DFT results

Calculations on N$_{2}$SiSnTi$_{4}$ (P$\bar{6}$m2) with r2SCAN yield an electronic density of states near the Fermi level (within about 0.4 eV) of 0.550 states/eV per atom.
Calculations on a neutral Al-on-Fe antisite in Al$_{2}$Co$_{3}$Fe (P4/mmm) (calculated in a cell of 24 atoms) with PBEsol yield an electronic density of states near the Fermi level (within about 0.4 eV) of 0.468 states/eV per atom, a spin polarisation in the vicinity of the Fermi level of 5.61 %, a cell spin magnetic moment of 15.48 μ_B and a maximum site-projected spin moment of 2.829 μ_B.
Calculations on a Zr dopant on a Ti site in Al$_{5}$NiTi (R3m) (1 of 4 replaced) with AM05 yield an electronic density of states near the Fermi level (within about 0.4 eV) of 0.523 states/eV per atom.
With r²SCAN+SOC, we obtain for a Sb dopant on a Sn site in Ge$_{4}$Sn (Imma) (1 of 6 replaced) an electronic density of states near the Fermi level (within about 0.4 eV) of 0.195 states/eV per atom.
Calculations on La2Pt5Zn5 (Pmmm) with r²SCAN+SOC yield an electronic density of states near the Fermi level (within about 0.4 eV) of 0.442 states/eV per atom.
Calculations on a Pd dopant on a Rh site in Al$_{4}$Ni$_{3}$Rh (P4/mmm) (1 of 4 replaced) with OFR2 yield an electronic density of states near the Fermi level (within about 0.4 eV) of 0.436 states/eV per atom.
Calculations on Ge$_{3}$PdPt$_{7}$Si$_{5}$ (Pm) with r2SCAN yield an electronic density of states near the Fermi level (within about 0.4 eV) of 0.249 states/eV per atom.
Calculations on a Co dopant on a Ni site in CuIrNiS$_{4}$ (Imma) (1 of 4 replaced) with PBEsol yield an electronic density of states near the Fermi level (within about 0.4 eV) of 0.515 states/eV per atom.
With PBEsol, we obtain for V2W4CN5 (P3m1) an electronic density of states near the Fermi level (within about 0.4 eV) of 0.356 states/eV per atom, a VRH shear modulus G of 233.4 GPa, an E$_{VRH}$ of 582.1 GPa, an elastic stiffness coefficient c$_{11}$ of 707.7 GPa, an elastic stiffness coefficient c$_{12}$ of 192.6 GPa and an elastic stiffness coefficient c$_{13}$ of 208.4 GPa.
With r2SCAN, we obtain for Fe11Si5 (Pm-3m) an electronic density of states near the Fermi level (within about 0.4 eV) of 0.728 states/eV per atom, a spin polarisation in the vicinity of the Fermi level of -11.03 % and a maximum site-projected spin moment of 2.829 μ_B.
With AM05, we obtain for Sc3Ir2In3 (P-62m) an electronic density of states near the Fermi level (within about 0.4 eV) of 0.610 states/eV per atom.
With PBEsol, we obtain for a Co dopant on an Al site in B8 aluminum arsenide (1 of 18 replaced) an electronic density of states near the Fermi level (within about 0.4 eV) of 0.265 states/eV per atom.